Simulation summary

Formula & System & Theory & Energy gap between the two lowest electronic configurations found at 0.25 Å [eV] & Energy gap between the two lowest electronic configurations found at 0.3 Å [eV] & Energy gap between the two lowest electronic configurations found at 0.35 Å [eV] & Energy gap between the two lowest electronic configurations found at 0.4 Å [eV] & Energy gap between the two lowest electronic configurations found at 0.45 Å [eV] & Energy gap between the two lowest electronic configurations found at 0.5 Å [eV] \\
\hline
isolated He⁰–Ca⁰ atom pair & lowest electronic state found & scalar-relativistic r2SCAN & 0.74 & 0.89 & 0.95 & 0.91 & 0.78 & 0.56 \\